Computed values

formula; space group; functional; cell volume per atom [Å3/atom]
LiMgLaPd2; F222, #22; HSE03; 20.6
In2Ga2Al2SbAs5; P1, #1; DFT-PBEsol; 25.4